DFT results

## gaseous SiF3(OH), name: trifluoro(hydroxy)silane
ωB97M-V//ωB97X-D3(BJ) results
remark: the ion is at best metastable
Si 3s contribution to the orbital occupied by the extra electron at the optimized anion geometry: 33 %
Si 3p contribution to the orbital occupied by the extra electron at the optimized anion geometry: 29 %
F 2p contribution to the orbital occupied by the extra electron at the optimized anion geometry: 18 %
proportion of the added electron's orbital lying outside the occupied shells of the free atoms at the optimized anion geometry: 12 %
r_rms of the extra electron's orbital in the relaxed anion: 1.8 angstrom

## gaseous SiFBrI, name: bromofluoroiodosilyl radical
ωB97M-V//ωB97X-D3(BJ) results
Si 3s contribution to the orbital occupied by the extra electron at the optimized anion geometry: 27 %
I 5p contribution to the orbital occupied by the extra electron at the optimized anion geometry: 26 %
Si 3p contribution to the orbital occupied by the extra electron at the optimized anion geometry: 25 %
Br 4p contribution to the orbital occupied by the extra electron at the optimized anion geometry: 15 %
F 2p contribution to the orbital occupied by the extra electron at the optimized anion geometry: 4 %
r_rms of the extra electron's orbital in the relaxed anion: 2.2 angstrom

## gaseous SiFClBrI, name: bromochlorofluoroiodosilane
ωB97M-V//ωB97X-D3(BJ) results
Si 3s contribution to the orbital occupied by the extra electron at the optimized anion geometry: 28 %
I 5p contribution to the orbital occupied by the extra electron at the optimized anion geometry: 27 %
Br 4p contribution to the orbital occupied by the extra electron at the optimized anion geometry: 17 %
Si 3p contribution to the orbital occupied by the extra electron at the optimized anion geometry: 16 %
Cl 3p contribution to the orbital occupied by the extra electron at the optimized anion geometry: 5 %
proportion of the added electron's orbital lying outside the occupied shells of the free atoms at the optimized anion geometry: 4 %